Computed values

crystal; case; method; remark; E_TS − E(gas-phase reactant) [eV]
the reaction H2O2* → 2 OH* on Rh(111) precovered with 1.9 (Cp) per nm²; 1.57 nm² cell; RPBE//rev-vdW-DF2; any barrier to entering the layer is left out; 0.00
dissociation of adsorbed CH3OH into adsorbed CH3O and H on CO-precovered Ir(111) (3.9 CO per nm²); 1.03 nm² cell; RPBE//rev-vdW-DF2; any barrier to entering the layer is left out; 1.14
reaction Mo((CH3)3CN)2(N(CH3)2)2* → Mo((CH3)3CN)(N(CH3)2)2* + (CH3)3CN* on Mo(321) precovered with 1.8 (CH3)3CN per nm²; 1.67 nm² cell; r2SCAN+rVV10//rev-vdW-DF2; the same calculation in rev-vdW-DF2 missed its lab check on clean surfaces' barriers; -3.57
dissociation of adsorbed (CH3)2NNH2 into adsorbed CH3N(CH2)NH2 and H on Cl-precovered Ru(0001) (5.9 Cl atoms per nm²); 1.02 nm² cell; optB88-vdW//rev-vdW-DF2; "the same calculation in rev-vdW-DF2 missed its lab check on clean surfaces' barriers; any barrier to entering the layer is left out"; -0.99
the reaction SiBr2I2* → SiBrI2* + Br* on Si/Ti-terminated C54-TiSi2(131) (axes a < b < c); -; r2SCAN+rVV10//rev-vdW-DF2; "the same calculation in rev-vdW-DF2 missed its lab check; it probably has a faster way to split; an earlier saddle may be higher; a reactant or product has no intact minimum"; -2.61
reaction Ni(CH2CHCH2)(Cp)* → Ni(cyclo[CCHCHCHCH])(CH2CHCH2)* + H* on Ni/Si-terminated NiSi(111) precovered with 3.5 CH3 per nm²; 1.16 nm² cell; rev-vdW-DF2; "this method missed its lab check on clean surfaces' barriers; the barrier may be far too high, as the path may not begin at the reactant's lowest pose; the layer rearranges into a higher form than its reference, and a lower one may exist"; 0.02
reaction Ru(tmm)(CO)3* → Ru(CH2C(CH)CH2)(CO)3* + H* on Al/Ru-terminated RuAl(110); tmm: trimethylenemethane; rev-vdW-DF2; this method missed its lab check; -2.80